First-principles data

## low quartz (silicon dioxide), silicon vacancy adjacent to interstitial hydrogen (V_Si–H_i), μ_tot(q = -2) = 1 μB, μ_tot(q = -3) = 0 μB, q = -3 in a metastable atomic configuration
HSE06 results
remark: one charge is never the lowest (negative U); an unsure charge correction
total mass-weighted distortion ΔQ (-2/-3): 12.87 amu^½ Å
max. atomic displacement, -2/-3: 1.24 Å

## monoclinic hafnia (space group #14), substitutional tin on the hafnium site adjacent to interstitial hydrogen (Sn_Hf–H_i), μ_tot(q = -1) = 0 μB, μ_tot(q = -2) = 1 μB, q = -2 in a metastable atomic configuration
r2SCAN results
remark: one charge is never the lowest (negative U); the pair isn't bound at some charges
total mass-weighted distortion ΔQ (-1/-2): 1.96 amu^½ Å
max. atomic displacement, -1/-2: 0.19 Å

## GaAs (gallium(III) arsenide), interstitial iron (Fe_i), μ_tot(q = +2) = 4 μB, μ_tot(q = +1) = 3 μB, q = +1 in a metastable atomic configuration
HISS results
total mass-weighted distortion ΔQ (+2/+1): 2.01 amu^½ Å
max. atomic displacement, +2/+1: 0.13 Å

## HfZrO4 (HZO) (space group #7), substitutional tungsten on the hafnium site adjacent to interstitial hydrogen (W_Hf–H_i), μ_tot(q = -1) = 2 μB, μ_tot(q = -2) = 1 μB, q = -1 in a metastable atomic configuration
HSE06 results
total mass-weighted distortion ΔQ (-1/-2): 4.36 amu^½ Å
max. atomic displacement, -1/-2: 0.49 Å